PBE+D3(BJ) gives a 2D form of lithium tetrachlorogallate (LiGaCl₄) an EA of 4.57 eV. PBE gives a 2D form of HfZrSe₄ an EA of 5.08 eV. r2SCAN predicts that a sheet of BiSbS3 (-0.8% biaxial strain in its plane) (remark: doubtful) has an EA of 5.18 eV. PBEsol gives a 2D form of WSSe (biaxial strain ε∥ = -2.4%) (remark: doubtful) an EA of 4.03 eV. PBE gives a 2D form of germanium tetrafluoride (GeF₄) an EA of 6.48 eV. LDA gives a sheet of WS2 (+2.4% biaxial strain in its plane) an EA of 4.38 eV. r2SCAN gives a 2D form of tin monosulfide (SnS) (biaxial strain ε∥ = +3%) (remark: doubtful: it relaxed to a cell whose proportions differ from the given one's by over 8%) an EA of 3.03 eV. PBE predicts that a 2D form of gallium telluride (GaTe) has an EA of 3.88 eV. PBEsol predicts that a 2D form of Sb₂O₂ClBr has an EA of 4.89 eV. LAK gives a 2D form of thallium iodide (TlI) (biaxial strain ε∥ = +6%) an EA of 2.51 eV. HSE06@PBE predicts that a sheet of WMoS2Te2 has an EA of 3.50 eV. PBE gives a 2D form of SnPt₂Se₆ (biaxial strain ε∥ = +0.5%) an EA of 4.50 eV.